Simulation summary

We ran PBE0-D3(BJ)/SMD//B3LYP-D4 on the aqueous Ge–Si oxidation reaction between H2O2 and the Ge(SiH3)(OH)2–SiH3 molecular cluster model of SiGe (6 further explicit waters, etchant at 1 mol/L, multistep oxidation) (remark: this method missed its lab check; ωB97M-V's barriers for Ge and SiGe are far above those from measured etch rates) and found that its log10 of the per-bond transition state theory rate in s⁻¹ at 25 °C in 1 M etchant is -0.3.
We ran B3LYP-D4/C-PCM on the first transition structure for H3O⁺-assisted scission of the Ga-O bond of Ga(OH)2(H2O)-OGa(OH)2(H2O), a molecular model of Ga2O3, by HF in water (3 further explicit waters, etchant at 1 mol/L, its parts already together, a path on which the metal first binds the new group; at this point: Ga-F forms) and found that its imag. freq. (abs. value) is 99 1/cm, its bond-forming Ga–F distance is 2.541 angstrom and its angle between the forming bond and the leaving-group bond is 79 degrees.
We ran LC-ωPBE-D3(BJ)/SMD//B3LYP-D4 with no outer waters on the aqueous conversion of [Hg(NH2OH)2(H2O)3]²⁺ (distorted square pyramidal, singlet, ligand bound by 2 amine N, protonated at O on N ×2) to [Hg(NH2OH)2(H2O)2]²⁺ (seesaw, singlet, ligand bound by 2 amine N, protonated at O on N ×2) (balanced by liquid water; ligand, in any protonation state: hydroxylamine) (remark: not checked against measurements) and found that its standard free energy change ΔG° at 25 °C is 3.0 kJ mol⁻¹.
When the band of the antisymmetric C-H stretch of CH3 bonded to Pt (6 modes per cell) at the reacting site after the step Pt(MeCp)Me3 → C9H15Pt* + H* (Pt(MeCp)Me3 dissociates at a C-H bond of the ring's methyl) on clean (0001) surface of ruthenium (1.0 nm² cell) is calculated with rev-vdW-DF2 (remark: such values missed their lab check in r2SCAN+rVV10; the product may have lower forms), the intensity-weighted harmonic frequency ΣI_iω_i/ΣI_i is 3039 1/cm.
When a Pt_Pb center in galena (lead sulfide) (space group Fm-3m, no. 225) is calculated with r²SCAN+rVV10 with HSE06 band edges (remark: this method missed its lab check), the minimum stable charge state is -2 e.
We ran DD-PBE0 on a single Cl-for-O substitution in an amorphous oxide with cation composition In:Ga:Zn = 1:4:1 (mean over sites) (remark: a learned potential made the glass; not checked against measurements; a lower hop is often missed; one hop doesn't show how mobile it is) and found that its minimum hopping barrier Eb of Cl in charge state +1 is 1.80 eV.
We ran harmonic transition-state theory on RPBE//rev-vdW-DF2 on the reaction Ru(acac)2* → Ru(acac)* + acac* on Al-terminated RuAl(100) precovered with 7.4 Al per nm² (1.61 nm² cell, acac: acetylacetonate) (remark: the surface itself rearranges) and found that its common logarithm of the rate constant of the back reaction in s⁻¹ per site, at 300 °C and unit coverages is -0.2.
We ran r²SCAN on r²SCAN+rVV10 geometries on R3m γ-InSe with 6.25% Zn_In (Zn concentration 1.1×10²¹ cm⁻³) (bulk layered crystal, periodic array of neutral dopants, site beside 3 Se and 1 In (in its layer's lower half, along z), at the undoped r2SCAN+rVV10 lattice, site symmetry 3m) (remark: not checked against measurements; another form is close in energy, and other methods may prefer it) and found that its change in the Fermi level's distance below the VBM on including SOC (rigid bands of the undoped host holding as many holes) is 0.014 eV.
When an ordered monolayer of the sulfonic acid C18H38O3S (R-SO3H → RSO3* + ½ H2, R = octadecyl) on (111) face of bare rhodium (4.02 molecules per nm², 1 per cell) is calculated with rev-vdW-DF2 (remark: not checked against measurements), the energy change per molecule on reaction of the gas with the uncoated surface (negative if energy is released) is -2.60 eV, the area-normalized reaction energy with respect to the uncoated substrate and the vapor (negative values favorable) is -10.4 eV/nm² and the substrate workfunction (WF) before SAM deposition is 5.47 eV.
When O_S-F_S in molybdenite (molybdenum disulfide) (space group P63/mmc, no. 194) (2H polytype, at the measured lattice, charge -1, Cs symmetry, local vibrational mode: the 3rd highest of 4) is calculated with DFT (r2SCAN) (remark: may lie within the host's longitudinal optical band), the harmonic frequency is 495 1/cm.
When La,H-codoped polar orthorhombic ZrO2 (Pca2₁) with La on 3.12% of cation sites and H on 1.56% of anion sites (stress-free, one quasi-random Zr31LaO63H cell, lowest unconstrained path found for polarization reversal in 32 formula units) is calculated with DFT (LDA) (remark: not checked against measurements; its saddle is one of uniform reversal), the polarisation switching barrier is 37.2 meV per formula unit.
When Vac_N-Ca_Ga in wurtzite gallium nitride (in its lowest form at each charge) is calculated with hybrid DFT (HSE06) (remark: not checked against measurements), the relaxation volume of the defect with charge 0 is 6.9 Å³, the slope of the defect formation energy versus biaxial strain in the (001) plane (tensile positive) for charge state 0 is -168 meV/%, the minimum ∂E_form/∂ε over orientations, uniaxial tension along [100] with lateral relaxation, charge state 0 is -73 meV/% and the highest slope of formation energy vs. tensile strain among defect orientations, uniaxial stress along [100], charge 0 is -26 meV/%.
When an orthorhombic (Pca2_1) Hf0.5Zr0.5O2(001) ferroelectric capacitor with Mo(110) electrodes at zero bias (8 cation planes thick, ordered alloy, bcc Mo strained to fit the film, abrupt single-domain model, polarization counted from cubic fluorite, with Sc in place of all the outermost cations and 1/2 O removed for each outermost cation at its top interface, at the top electrode) is calculated with TASK on r²SCAN+rVV10 geometries (remark: the same calculation in r2SCAN+rVV10 missed its lab check; includes any change in the interface's bonding), the ΔφBn on switching P from pointing toward the electrode to pointing away from it is 1.87 eV.
When one triplet O2 molecule in a-TiSi2O6 (at one cell's lowest site, centred 2.61 Å from the nearest atom of the undisturbed glass, closest contact O to Ti 2.57 Å) is calculated with rev-vdW-DF2 on r²SCAN+rVV10 geometries (remark: not checked against measurements; a learned potential made the glass; the search can miss sites where the gas takes an electron or reacts), the E_sol (vs. free gas, < 0 if bound) is -0.11 eV.
When (La, Mo)-codoped t-Hf0.5Zr0.5O2 (P42/nmc) with dopants on 12.5% and 6.25% of cation sites, respectively (stress-free, one quasi-random Hf13Zr13La4Mo2O64 cell) is calculated with DFT (LDA) (remark: not checked against measurements; the tetragonal cell is distorted, and is tetragonal only on average), the average high-frequency dielectric constant ε∞ is 5.53.
When an ordered monolayer of the carboxylic acid C7H6O2 (R-COOH → RCOO* + H*, R = phenyl, H* on a surface anion) on bare tetragonal SrTiO3(001), SrO-ended (4.95 molecules per nm², 3 per cell) is calculated with r²SCAN+rVV10 on rev-vdW-DF2 geometries (remark: not checked against measurements), the energy change per molecule on reaction of the gas with the uncoated surface (negative if energy is released) is -2.47 eV.
We ran r²SCAN+rVV10 on Hf0.5Zr0.5O2 (polar orthorhombic, Pca2_1) with Sr on 3.12% of cation sites and O-site vacancies of which 1.56% of O sites are compensating and 3.12% uncompensated (stress-free, one quasi-random Zr16Hf15SrO61 cell) and found that its Born effective charge Z* of Sr (average) is 2.33 e, its Born effective charge Z* of Hf (average) is 5.27 e, its Born effective charge Z* of Zr (average) is 5.09 e and its Born effective charge Z* of O (average) is -2.67 e.
We ran DD-r²SCAN on a Pt_i center in alpha-alumina (net spin 1 μB at charge +3 and 0 μB at charge +2) (remark: the same atoms are lower as another defect; a lower electronic state was found; such barriers missed their lab check, and real ones can be far lower) and found that its classical hole capture barrier at charge +2 from the configuration coordinate diagram is 0.89 eV and its Eb (Marcus), hole capture, q = +2 is 0.64 eV.
When a Si atom (bonded to N and 3 C; one of 2 alike) of intact adsorbed SiMe3(NHSiMe3) on clean GaAs(110) (coverage 0.74 per nm²) is calculated with r²SCAN ΔSCF on r²SCAN+rVV10 geometries (remark: not checked against measurements), the Si 2p3/2 core-electron binding-energy shift relative to Si with N and 3 C neighbours in gas-phase SiMe3(NHSiMe3) is 0.30 eV, the initial-state part of the Si 2p3/2 shift (relative to Si bonded to N and 3 C in gaseous SiMe3(NHSiMe3)) is 1.75 eV and the final-state (screening) part of the Si 2p3/2 shift (relative to Si bonded to N and 3 C in gaseous SiMe3(NHSiMe3)) is -1.45 eV.
When an orthorhombic (Pca2_1) ZrO2(001) ferroelectric capacitor with Mo(110) electrodes at zero bias (8 cation planes thick, bcc Mo strained to fit the film, abrupt single-domain model, polarization counted from cubic fluorite, with 1 O added for each outermost cation at its top interface, polarized toward the top interface, planes counted from the interface that the polarization points away from) is calculated with r²SCAN+rVV10 (remark: not checked against measurements), the out-of-plane polar displacement of cations relative to anions in cation layer 2 is 0.27 angstrom, the out-of-plane polar displacement of cations relative to anions in cation layer 3 is 0.28 angstrom, the out-of-plane polar displacement of cations relative to anions in cation layer 4 is 0.29 angstrom, the out-of-plane polar displacement of cations relative to anions in cation layer 5 is 0.29 angstrom, the out-of-plane polar displacement of cations relative to anions in cation layer 6 is 0.29 angstrom and the out-of-plane polar displacement of cations relative to anions in cation layer 7 is 0.29 angstrom.
When a Co_Hf center in ordered Hf0.5Zr0.5O2 (space group Pc, no. 7) (polar orthorhombic phase, Hf and Zr in alternate (001) planes, charge -1, spin 2, about C1 symmetry, nucleus: Hf with 7 O at 2.02 to 2.31 Å, 3.7 Å from the atom with the most spin) is calculated with hybrid DFT (HSE06) (remark: hardly checked against measurements for such a metal; the isotropic part lacks core polarization), the ¹⁷⁷Hf principal hyperfine coupling constant (smallest in magnitude) is 1.69 MHz, the hafnium-177 hyperfine interaction tensor eigenvalue with the middle absolute value is 1.74 MHz and the ¹⁷⁷Hf HFC principal value Aii (greatest in magnitude) is 2.96 MHz.
When one Kr atom in a-MgSiO3 (at one cell's lowest site, centred 2.23 Å from the nearest atom of the undisturbed glass, closest contact Kr to O 2.92 Å) is calculated with PBE0-D3(BJ) on r²SCAN+rVV10 geometries (remark: not checked against measurements; a learned potential made the glass; bonds of the glass change), the E_sol (vs. free gas, < 0 if bound) is 0.32 eV.
When a capacitor at V = 0 (film: wurtzite Al0.75Y0.25N (0001), both electrodes: TaC (111) with Ta termination) (8 cation planes thick, ordered alloy with zigzag chains of the rarer cation, rock-salt TaC strained to fit the film, abrupt single-domain model) is calculated with spin-polarized r²SCAN+rVV10 on geometries relaxed without spin (remark: the same calculation in r2SCAN+rVV10 missed its lab check; the electrode is strained by up to 6.2%; includes any change in the interface's bonding), the ΔφBn on switching P from pointing toward the electrode to pointing away from it is -0.33 eV.
We ran hybrid DFT (HSE06) on chlorine interstitial close to the amorphous HfO2/amorphous In3GaZn2O8 interface (0.3 Å into the amorphous In3GaZn2O8 from interface 2, bonded to 1 O + 1 Zn at charge +1, bonded to 2 Hf + 1 Zn at charge -1) (remark: one site in one model; this method missed its lab check) and found that its isotropic HFCC (17O) of the atom with the largest spin population, charge state 0 is -55.4 MHz.